At the HISS level, an O vacancy in amorphous In-Ga-Zn oxide (In:Ga:Zn = 1:4:1) (Fermi level at the conduction band minimum, against ½O2) (remark: a learned potential made the glass; not checked against measurements) shows a std. dev. over samples of E_f at the most stable site, charge +2 of 0.38 eV and a std. dev. over samples of E_f at the most stable site, charge 0 of 0.27 eV.
According to HSE06 (relaxed in HSE06), H at an interstitial site in amorphous In-Ga-Zn oxide (In:Ga:Zn = 4:1:1 at. ratio) (E_F at the CBM, referenced to ½H2) (remark: a learned potential made the glass; not checked against measurements) has a std. dev. over samples of E_f at the most stable site, charge +1 of 0.22 eV and a between-sample standard deviation of the formation energy at the energetically most favorable site for charge -1, with the -1 state restricted to the hydride of 0.15 eV.
According to HSE06 (relaxed in HSE06), H at an interstitial site in amorphous In-Ga-Zn oxide (In:Ga:Zn = 5:1:6 at. ratio) (E_F at the CBM, referenced to ½H2) (remark: a learned potential made the glass; not checked against measurements) has a std. dev. over samples of E_f at the most stable site, charge +1 of 0.15 eV and a between-sample standard deviation of the formation energy at the energetically most favorable site for charge -1, with the -1 state restricted to the hydride of 0.22 eV.
At the r2SCAN level, H at an interstitial site in amorphous In-Ga-Zn oxide (In:Ga:Zn = 1:2:1 at. ratio) (E_F at the CBM, referenced to ½H2) (remark: a learned potential made the glass; not checked against measurements) shows a std. dev. over samples of E_f at the most stable site, charge +1 of 0.19 eV and a between-sample standard deviation of the formation energy at the energetically most favorable site for charge -1, with the -1 state restricted to the hydride of 0.32 eV.
At the HSE06 (relaxed in HSE06) level, an O vacancy in amorphous InGaZnO4 (Fermi level at the conduction band minimum, against ½O2) (remark: a learned potential made the glass; not checked against measurements) shows a std. dev. over samples of E_f at the most stable site, charge +2 of 0.19 eV and a std. dev. over samples of E_f at the most stable site, charge 0 of 0.22 eV.
According to HSE06, oxygen vacancy (V_O) in amorphous indium gallium zinc oxide with In:Ga:Zn = 10:1:1 (E_F at the CBM, referenced to ½O2) (remark: a learned potential made the glass; not checked against measurements) has a std. dev. over samples of E_f at the most stable site, charge +2 of 0.21 eV and a std. dev. over samples of E_f at the most stable site, charge 0 of 0.24 eV.
According to HSE06 (relaxed in HSE06), an O vacancy in amorphous In-Zn oxide (In:Zn = 5:1) (Fermi level at the conduction band minimum, against ½O2) (remark: a learned potential made the glass; not checked against measurements) has a std. dev. over samples of E_f at the most stable site, charge +2 of 0.15 eV and a std. dev. over samples of E_f at the most stable site, charge 0 of 0.28 eV.
According to r2SCAN, an O vacancy in amorphous In-Ga-Zn oxide (In:Ga:Zn = 1:3:6) (Fermi level at the conduction band minimum, against ½O2) (remark: a learned potential made the glass; not checked against measurements) has a std. dev. over samples of E_f at the most stable site, charge +2 of 0.25 eV and a std. dev. over samples of E_f at the most stable site, charge 0 of 0.13 eV.
At the HSE06 level, interstitial hydrogen in amorphous indium gallium oxide (In:Ga = 1:1) (E_F at the CBM, referenced to ½H2) (remark: a learned potential made the glass; not checked against measurements) shows a std. dev. over samples of E_f at the most stable site, charge +1 of 0.10 eV and a between-sample standard deviation of the formation energy at the energetically most favorable site for charge -1, with the -1 state restricted to the hydride of 0.17 eV.
According to DD-PBE0, an O vacancy in amorphous In-Ga-Zn oxide (In:Ga:Zn = 3:1:2) (Fermi level at the conduction band minimum, against ½O2) (remark: a learned potential made the glass; not checked against measurements) has a std. dev. over samples of E_f at the most stable site, charge +2 of 0.28 eV and a std. dev. over samples of E_f at the most stable site, charge 0 of 0.27 eV.
According to HSE06, oxygen vacancy (V_O) in amorphous indium gallium zinc oxide with In:Ga:Zn = 1:3:2 (E_F at the CBM, referenced to ½O2) (remark: a learned potential made the glass; not checked against measurements) has a std. dev. over samples of E_f at the most stable site, charge +2 of 0.26 eV and a std. dev. over samples of E_f at the most stable site, charge 0 of 0.23 eV.
At the HSE06 (relaxed in HSE06) level, oxygen vacancy (V_O) in amorphous indium gallium zinc oxide with In:Ga:Zn = 2:1:2 (E_F at the CBM, referenced to ½O2) (remark: a learned potential made the glass; not checked against measurements) shows a std. dev. over samples of E_f at the most stable site, charge +2 of 0.12 eV and a std. dev. over samples of E_f at the most stable site, charge 0 of 0.17 eV.